Calculated properties

Formula & Case & Theory & Remark & ΔE$_{seg}$ of the lowest-energy segregation site vs. the most stable bulk Mo site (negative = favourable) [eV] \\
\hline
Al at the Σ3 STGB (boundary plane (111), tilt axis [1$\bar{1}$0]) in bcc Mo & 1.45 solute atoms per nm² & DFT (r2SCAN) & this method missed its lab check & -0.24 \\